{"compound": "MgHfAgTl intermetallic", "space_group": "F-43m, #216", "method": "PET-OMat-S (machine-learned potential)", "speed of sound (longitudinal, polycrystalline) [km s⁻¹]": 3.171, "polycrystalline transverse sound velocity [km s⁻¹]": 1.433, "ΘD (elastic) [K]": 174.5}
{"compound": "Mg3Hg intermetallic", "space_group": "Pm-3m, #221", "method": "PET-OMAD-S (machine-learned potential)", "speed of sound (longitudinal, polycrystalline) [km s⁻¹]": 3.646, "polycrystalline transverse sound velocity [km s⁻¹]": 1.675, "ΘD (elastic) [K]": 204.5}
{"compound": "CsH", "space_group": "Pm-3m", "method": "SevenNet-0 (machine-learned potential)", "speed of sound (longitudinal, polycrystalline) [km s⁻¹]": 2.726, "polycrystalline transverse sound velocity [km s⁻¹]": 1.265, "ΘD (elastic) [K]": 138.9}
{"compound": "tantalum nitride TaN", "space_group": "P6_3/mmc, #194", "method": "DFT (LDA)", "speed of sound (longitudinal, polycrystalline) [km s⁻¹]": 6.588, "polycrystalline transverse sound velocity [km s⁻¹]": 3.823, "ΘD (elastic) [K]": 578.7}
{"compound": "MoZn3 intermetallic", "space_group": "Pm-3m, #221", "system": "with the lattice vectors of TiZn3", "method": "SevenNet-l3i5 (machine-learned potential)", "speed of sound (longitudinal, polycrystalline) [km s⁻¹]": 4.483, "polycrystalline transverse sound velocity [km s⁻¹]": 1.932, "ΘD (elastic) [K]": 262.8}
{"compound": "L12 FeCu3", "space_group": "Pm-3m, #221", "method": "EAM (force field)", "remark": "not the ground state", "speed of sound (longitudinal, polycrystalline) [km s⁻¹]": 4.631, "polycrystalline transverse sound velocity [km s⁻¹]": 2.172, "ΘD (elastic) [K]": 318.6}
{"compound": "lithium aluminum sulfide LiAl5S8", "space_group": "F-43m, #216", "method": "PET-OMat-S+D3(BJ) (machine-learned potential)", "speed of sound (longitudinal, polycrystalline) [km s⁻¹]": 7.262, "polycrystalline transverse sound velocity [km s⁻¹]": 4.024, "ΘD (elastic) [K]": 514.0}
{"compound": "indium gallium aluminum phosphide InGaAlP3", "space_group": "Cm, #8", "method": "DFT (r2SCAN)", "speed of sound (longitudinal, polycrystalline) [km s⁻¹]": 6.128, "polycrystalline transverse sound velocity [km s⁻¹]": 3.489, "ΘD (elastic) [K]": 411.8}
{"compound": "indium gallium nitride In3GaN4", "space_group": "Pm-3m, #221", "method": "PET-OMAD-S (machine-learned potential)", "speed of sound (longitudinal, polycrystalline) [km s⁻¹]": 6.260, "polycrystalline transverse sound velocity [km s⁻¹]": 3.608, "ΘD (elastic) [K]": 521.9}
{"compound": "NbZn2 intermetallic", "space_group": "Fd-3m, #227", "method": "SevenNet-l3i5 (machine-learned potential)", "speed of sound (longitudinal, polycrystalline) [km s⁻¹]": 5.214, "polycrystalline transverse sound velocity [km s⁻¹]": 2.625, "ΘD (elastic) [K]": 354.3}
{"compound": "cadmium gallium carbide Cd3GaC", "space_group": "Pm-3m, #221", "method": "PET-OMat-S (machine-learned potential)", "speed of sound (longitudinal, polycrystalline) [km s⁻¹]": 3.152, "polycrystalline transverse sound velocity [km s⁻¹]": 1.245, "ΘD (elastic) [K]": 153.7}
{"compound": "TaCoW2 intermetallic", "space_group": "F-43m, #216", "method": "SevenNet-0 (machine-learned potential)", "remark": "not the ground state", "speed of sound (longitudinal, polycrystalline) [km s⁻¹]": 4.532, "polycrystalline transverse sound velocity [km s⁻¹]": 1.574, "ΘD (elastic) [K]": 214.6}